Computed values

gaseous BiBr⁻, doublet, anion of: bismuth monobromide | ωB97X-D3(BJ) | zero-point vibrational energy: 0.012 eV | harmonic frequency: 189 1/cm
gaseous V(O)H, name: hydridooxovanadium | ωB97X-D3(BJ) | zero-point vibrational energy: 0.194 eV
gaseous W(O)Me, name: methyloxotungsten | ωB97X-D3(BJ) | zero-point vibrational energy: 1.005 eV | lowest harmonic vibrational wavenumber: 114 1/cm | highest harmonic frequency ω$_{max}$: 3146 1/cm
gaseous AlBr3(NHMe2), name: tribromo(dimethylamine)aluminium | ωB97X-D3(BJ) | zero-point vibrational energy: 2.745 eV